Simulation summary

DD-PBE0 on HSE06 geometries predicts that La on Hf's site next to Sn on Hf's site in monoclinic HfO2 [P21/c] (charge 0, spin 1/2, about C1 symmetry, nucleus: Sn with 6 O at 2.00 to 2.13 Å, part of the defect, 2.79 Å from the atom with the most spin) has a net spin on the atom (in its Voronoi cell) of -0.005 electrons.